Calculated properties

Crystal	System	Method	Remark	Result
amorphous Si<sub>3</sub>N<sub>4</sub> film surface with NH<sub>2</sub> and NH site densities of 4.3 and 4.3 nm⁻², respectively	methoxo(methyl)bis(methylcyclopentadienyl)hafnium adsorbed on a full inhibitor layer of acetic acid (bound by AcOH + NH2* → C2H3O2* + NH3; 4.3 per nm²), less one molecule per cell,, 1.16 nm² cell	r2SCAN+rVV10	one patch of a glass that a learned potential made; the slab has a lower form	nearest-neighbor distance from the molecule's H to inhibitor O 2.39 Å; height of the precursor's Hf relative to the undisturbed layer's topmost non-H atom 1.6 Å; net Bader charge of the adsorbed molecule 0.02 e
amorphous SiO<sub>2</sub> with 4.1 OH/nm²	tricarbonyl(trimethylenemethane)ruthenium adsorbed on a full inhibitor layer of CF3COOH (bound by CF3COOH + OH* → C2O2F3* + H2O; 3.4 per nm²), 1.45 nm² cell	r2SCAN+rVV10	one patch of a glass that a learned potential made; the slab has a lower form	nearest-neighbor distance from the molecule's H to inhibitor O 2.29 Å; height of the precursor's Ru relative to the undisturbed layer's topmost non-H atom 0.1 Å; net Bader charge of the adsorbed molecule 0.03 e
clean Ru(0001) surface	bis(ethylcyclopentadienyl)ruthenium adsorbed on a full inhibitor layer of HCOOH (bound by HCOOH → CHO2* + ½ H2; 7.6 per nm²), 1.57 nm² cell	r2SCAN+rVV10	-	nearest-neighbor distance from the molecule's H to inhibitor O 2.27 Å; height of the precursor's Ru relative to the undisturbed layer's topmost non-H atom 3.7 Å; net Bader charge of the adsorbed molecule 0.02 e